[DFT (r2SCAN)] Ti3Mn (Pm-3n): volume = 16.4 Å³ per atom